When FeOsO4 (Pnc2) is calculated with r²SCAN+U, the largest atom-resolved magnetic moment is 3.84 μB, the Js is 0.00 T and the ferromagnetic stabilization energy relative to the lowest competing magnetic order is -90 meV per magnetic atom.
When Mn2Cu(103) surface (I4/mmm) is calculated with r2SCAN, the surface energy σ is 2.0 J m⁻².